formula & space group & case & theory & remark & result \\
\hline
diamond-cubic germanium & No. 227 & Pd_Ge center, N↑ − N↓ equivalent to 0 μB at q = 0 and 1 μB at q = -1 & r2SCAN & the spin is unsure; such energies were too low in their lab check & vertical optical emission energy, conduction band to defect, charge 0 before capture 0.07 eV; vertical photoionization energy for electron emission from charge state -1 0.15 eV; Eem for hole capture at q = -1 (vertical, if radiative) 0.30 eV; vertical optical ionization energy, hole to the valence band, initial charge state 0 0.38 eV \\
monoclinic hafnium(IV) oxide & - & W_Hf-La_Hf associate, charge -1, spin 1, about C1 symmetry, nucleus: O with 2 Hf at 2.05 to 2.09 Å and 1 W at 2.08 Å, 2.08 Å from the atom with the most spin & DD-PBE0 on HSE06 geometries & - & Fermi contact hyperfine coupling a_iso of ¹⁷O 2.29 MHz; uniaxial hyperfine constant b of the oxygen-17 nucleus (A∥ = a + 2b) -2.61 MHz; ¹⁷O quadrupolar coupling constant CQ -3.03 MHz; N↑ − N↓ in the atom's Voronoi cell 0.078 electrons \\
bixbyite-structure Y2O3(111) fluorinated to 3.1 F per nm² & - & reaction Y(OCH3)2* + F* → Y vacancy + YF(OCH3)2(g) at a top Y atom (originally bonded to 3 O and 3 F), surface area of 1.94 nm² per cell & rev-vdW-DF2//r2SCAN+rVV10 & not checked against measurements & ΔE_des of the etch product 7.94 eV \\
α-cristobalite SiO2(101) with a single-silanol density of 4.9 nm⁻² & - & reaction O-SiH(OH)2* + H2O → O-Si(OH)3* + H2 (co-reactant's ligand exchange; following O-H* + SiH(NMe2)3 → O-SiH(NMe2)2* + HNMe2 and then O-SiH(NMe2)2* + H2O → O-SiH(NMe2)(OH)* + HNMe2 and then O-SiH(NMe2)(OH)* + H2O → O-SiH(OH)2* + HNMe2; the grafted Si is bonded to one O of the surface), in-plane supercell area of 1.63 nm² & r2SCAN+rVV10 & - & final length of the Si-O bond formed in the reaction 1.63 Å; final length of the H-O bond formed in the reaction 0.98 Å \\
Ru(0001)-(1×1)-H with H in all fcc hollows & - & N atom (in a molecule with no bond to the surface; bonded to 2 C and Si) of intact adsorbed SiMe3(NMe2), adsorbate coverage of 0.99 per nm² & r2SCAN ΔSCF on r2SCAN+rVV10 geometries & its lab check passed, but had no case like this; the hole is probably overscreened in this small cell & N 1s core-level binding energy relative to EF (calibrated against one experimental peak) 397.84 eV \\
the reaction (CH3)2NNH2* → N(CH3)2* + NH2* on Ir(111) precovered with 3.1 acac per nm² & - & 1.61 nm² cell, acac: acetylacetonate & harmonic transition-state theory on rev-vdW-DF2 & this method missed its lab check on clean surfaces' barriers; the layer has a lower arrangement that the search missed; the layer rearranges into a higher form than its reference, and a lower one may exist; the search may have missed a lower arrangement of the layer; may be too fast, as any rise to the separated fragments isn't counted & log10 kf(200 °C) in s⁻¹ 8.2; log10 kf(300 °C) in s⁻¹ 8.5; log10 kf(400 °C) in s⁻¹ 8.8 \\
HfZrO4 (hafnium zirconate) & No. 7 & W_Hf center, polar orthorhombic phase, Hf and Zr in alternate (001) planes, charge 0, spin 1, about C1 symmetry, nucleus: Zr with 7 O at 2.04 to 2.26 Å, 3.44 Å from the atom with the most spin & PBEsol on HSE06 geometries & hardly checked against measurements for such a metal; the isotropic part is numerically unsure by about 3 MHz; the isotropic part lacks core polarization & isotropic component of the ⁹¹Zr hyperfine tensor -7.88 MHz \\
GaN(0001), with OH on three in four of the top Ga atoms and H2O on the rest & - & surface O atom (bonded to 2 H and Ga; donating 2 H bonds to O; level with the adsorbate-free surface's top heavy atom) beside reacted hexafluoroacetylacetone (enol) (split into C5HF6O2 (with no bond to the surface) and H (on O)), coverage 0.95 per nm² & r2SCAN+rVV10 & the slab has an unscreened polarization field; the surface is metastable, as it has a lower form; other products may be lower & r(O-H) 1.03 Å; r(O-Ga) 1.91 Å; d_min(H···O) as H-bond donor 1.45 Å \\
amorphous Ta2O5 with 4.7 OH groups/nm² & - & surface O atom (bonded to Ta, and to Hf of the adsorbate; level with the adsorbate-free surface's top heavy atom) beside the adsorbed product of the step O-H* + O-Hf(NEtMe)3* → (O)2Hf(NEtMe)2* + HNEtMe (earlier: Hf(NEtMe)4 binds at O-H and loses NEtMe as HNEtMe), adsorbate coverage of 0.79 per nm² & r2SCAN ΔSCF on r2SCAN+rVV10 geometries & its lab check passed, but had no case like this; one small patch, and a learned potential made the glass; the surface is metastable, as it has a lower form; the product may have lower forms & O 1s core ionization energy (relative to the vacuum level of the surface with no adsorbate, calibrated using one experimental peak) 534.70 eV; O 1s chemical shift referenced to the substrate's own O 1s line -0.54 eV; initial-state contribution to the O 1s core-level shift relative to the substrate peak -0.60 eV; core-hole screening contribution to the O 1s BE shift relative to the substrate signal 0.06 eV \\
InAl3As4 & No. 215 & Er_Al center, ordered compound, μi set to the pure elements & r2SCAN with HSE06 band edges & the guest's 4f shell is frozen; not checked against measurements & defect formation energy at mid-gap -0.50 eV; lowest-formation-energy charge state at midgap 0.00 e \\
Ga-Zn-O in the amorphous phase (Ga:Zn at. ratio 1:1) & - & Zn atom (bonded to 4 O at 1.90 to 2.18 Å), defect-free quenched configuration #4 & r2SCAN & such values missed their lab check; a learned potential made the glass & electric quadrupole interaction constant C_Q(⁶⁷Zn) -33.5 MHz; asymmetry ηQ of the quadrupole coupling tensor 0.40 \\
bare Mo(110) & - & O atom (in C11H10Co2O5; bonded to C, and to 3 Mo of the surface) of the adsorbed product of the step CCTBA → CO* + C11H10Co2O5* (CCTBA dissociates at its Co-C bond), coverage 0.89 per nm² & PBEsol ΔSCF on r2SCAN+rVV10 geometries & not checked against measurements; the product may have lower forms & ΔEB(O 1s) + Φ(adsorbate-free surface), relative to gaseous Co2(CO)6(HC≡CtBu), O bonded to C -2.71 eV \\
gas-phase oxidative addition RhCp(CO) + HBr → RhHCpBr(CO) & - & - & r2SCAN-D4//ωB97X-D3(BJ) & the same calculation in ωB97M-V missed its lab check on transition metals' reaction enthalpies & enthalpy change from reactants to products at 298 K -201.0 kJ/mol \\
clean (111) surface of silver & - & surface Ag atom (bonded to 9 Ag, and to C of the adsorbate; 0.1 Å above the adsorbate-free surface's top heavy atom) beside the adsorbed product of the step ZnEt2 → ZnEt* + Et*, adsorbate coverage of 0.87 per nm² & r2SCAN ΔSCF on r2SCAN+rVV10 geometries & its lab check passed, but had no case like this; the product may have lower forms & Ag 3d5/2 core-level binding energy relative to EF (calibrated against one experimental peak) 368.10 eV; Ag 3d5/2 chemical shift referenced to the substrate's own Ag 3d5/2 line -0.22 eV; initial-state contribution to the Ag 3d5/2 core-level shift relative to the substrate peak 0.02 eV; core-hole screening contribution to the Ag 3d5/2 BE shift relative to the substrate signal -0.24 eV \\
reaction Rh(C2H4)2(acac)* → Rh(CH3C(O)CHC(CH2)O)(C2H4)2* + H* on Rh(211) precovered with 5.6 CH3 per nm² & - & 1.78 nm² cell, acac: acetylacetonate & r2SCAN+rVV10//rev-vdW-DF2 & the same calculation in rev-vdW-DF2 missed its lab check on clean surfaces' barriers; the slab's lower magnetic state isn't used; it binds differently on the clean surface & change in transition-state energy from the clean surface, with both energies relative to the gas 2.08 eV \\
second transition state in the aqueous cleavage of the Si-O bond of Si(OH)3-OB(OH)3⁻ (a cluster model of borosilicate glass) by HO2⁻ (keeping its O-O bond) & - & 3 further explicit waters, etchant at 1 mol/L, associative path; at this point: Si-O breaks and 2 H transfers & ωB97M-V/SMD//B3LYP-D4 & continuum solvation is poor at so high a charge & Wiberg bond index (WBI) for the Si-O bond to the departing group 0.32; intrinsic atomic orbital partial charge on the central silicon atom 1.84 e; IAO charge on the leaving O -0.75 e \\